We ran DFT (r2SCAN) on the (0001) elemental iron surface in R-3m (7.7 Å thick layer) and found that its magnetization M is 2.7 μB per atom.

We ran DFT-PBEsol on the (100) SbScTe surface in I4/mmm (4.1 Å thick layer) and found that its surface energy γ is 0.4 J/m2.

When LaAlPbGe in P3m1 is calculated with PBEsol+SOC (remark: doubtful: it includes the strain energy of another functional's geometry), the E_form is -0.3 eV atom⁻¹.

We ran OFR2 on a neutral vacant Pb site (site 1 of 3) in ordered PbS0.75Te0.25 in Amm2 (32-atom host supercell, chemical potentials taken from the elemental phases) (remark: doubtful: it includes the strain energy of another functional's geometry) and found that its E_f is 2.5 eV.

When AgAu4Ba2Sb3 in P-4m2 is calculated with MS-B86bl, the computed electronic band gap is 0.0 eV.

When ordered BaHf0.5Zr0.5F6 in C222 is calculated with hybrid DFT (HSE06), the computed electronic band gap is 8.9 eV.

When a neutral Nb vacancy in Ta3Nb2VC6 in C2/m (36-atom cell) is calculated with hybrid DFT (HSE06), the density of states within about 0.4 eV of the Fermi energy is 0.258 states/eV per atom.

We ran DFT (r2SCAN) on dicobalt germanide in Pnma and found that its computed electronic band gap is 0.0 eV. When Co2Ge (hexagonal, P63/mmc) is measured, the band gap is 0 eV (metallic, no gap).